formula; space group; system; theory; remark; largest host-atom relaxation distance [Å]
Mo4SSe7; P3m1; neutral H interstitial, 36-atom cell; PBE+D3(BJ); -; 0.051
Al1 B4 N3 P2; No. 8; neutral Al antisite on the P site (4-fold site), 30-atom cell; PBEsol; -; 0.193
Co2 Ge1 Si1; No. 4; neutral N interstitial, 32-atom cell; PBEsol; -; 0.314
SrZrPd2Sb2; R3m; neutral Sb interstitial, 24-atom cell; PBEsol; -; 0.490
H2 Mg2 O3; No. 164; neutral O self-interstitial, 28-atom cell; r²SCAN+D3(BJ); -; 0.900
GaBBi2; P3m1; neutral Ga interstitial, 36-atom cell; PBE; -; 0.155
Ge4 Se2 Sn1 Te3; No. 8; neutral H interstitial, 30-atom cell; r2SCAN; -; 0.578
C5 Ge1 Si6; No. 8; neutral Cu interstitial, 24-atom cell; PBE; -; 0.718
cadmium hafnate; No. 155; neutral Cd self-interstitial, 30-atom cell; PBE; -; 1.347
B2 ruthenium monosilicide; -; neutral B interstitial, 32-atom cell; PBEsol; -; 0.391
grattarolaite (Fe3PO7); No. 160; neutral Cu interstitial, 33-atom cell; PBE; not the ground state; 0.206
alpha-quartz silicon dioxide; -; neutral Li interstitial, 27-atom cell; PBE; -; 0.150